crystal; symmetry; case; functional; remark; result
trigonal Mo2SSeTe2; No. 156; -; rev-vdW-DF2; -; "shear modulus (Hill average) 32.81 GPa; Young's modulus (Hill average) 79.49 GPa; elastic constant C11 158.2 GPa; elastic constant C12 36.75 GPa; elastic constant C13 11.66 GPa"
trigonal GeO6PbSe; No. 149; in the PbGeTeO6 lattice; MACE-MPA-0 (machine-learned potential); -; "shear modulus (Hill average) 41.51 GPa; Young's modulus (Hill average) 104.5 GPa; elastic constant C11 177.0 GPa; elastic constant C12 70.10 GPa; elastic constant C13 26.36 GPa; elastic constant C33 96.27 GPa"
cubic FeGa; No. 221; -; PET-OMat-S (machine-learned potential); -; "shear modulus (Hill average) 56.31 GPa; Young's modulus (Hill average) 151.7 GPa; highest zone-centre vibration of the computed cell 251.2 cm⁻¹; Poisson's ratio (Hill average) 0.347; longitudinal speed of sound in a polycrystal 5.287 km/s; transverse speed of sound in a polycrystal 2.558 km/s"
rhombohedral Bi2TeZn; No. 160; -; PET-OMAD-S+D3(BJ) (machine-learned potential); -; "shear modulus (Hill average) 15.28 GPa; Young's modulus (Hill average) 40.67 GPa; elastic constant C11 59.90 GPa; elastic constant C12 31.25 GPa; elastic constant C13 27.10 GPa; elastic constant C33 70.29 GPa"
tetragonal IrRu2Ti3; No. 139; I4/mmm atomic arrangement with 67% mixed pairs; PET-MAD-S 1.6 (machine-learned potential); -; "shear modulus (Hill average) 84.71 GPa; Young's modulus (Hill average) 217.0 GPa; highest zone-centre vibration of the computed cell 301.2 cm⁻¹; energy relative to the P4/mmm order -11.05 meV/atom; Poisson's ratio (Hill average) 0.281; longitudinal speed of sound in a polycrystal 5.247 km/s"
trigonal O6Sn2Zr; No. 162; -; PBEsol; -; "shear modulus (Hill average) 94.94 GPa; Young's modulus (Hill average) 244.7 GPa; elastic constant C11 337.1 GPa; elastic constant C12 155.9 GPa; elastic constant C13 142.3 GPa"
Ti2MnPt2CoAl2; C2; -; PET-OMat-S (machine-learned potential); not the ground state; "shear modulus (Hill average) 74.11 GPa; Young's modulus (Hill average) 195.1 GPa; highest zone-centre vibration of the computed cell 378.4 cm⁻¹; energy relative to the P-4m2 order 3.158 meV/atom; Poisson's ratio (Hill average) 0.317; longitudinal speed of sound in a polycrystal 5.324 km/s"
tetragonal Al2CrIn; No. 139; -; PET-OMat-S (machine-learned potential); -; "shear modulus (Hill average) 51.16 GPa; Young's modulus (Hill average) 127.9 GPa; highest zone-centre vibration of the computed cell 322.3 cm⁻¹; Poisson's ratio (Hill average) 0.250; longitudinal speed of sound in a polycrystal 5.198 km/s; transverse speed of sound in a polycrystal 3.000 km/s"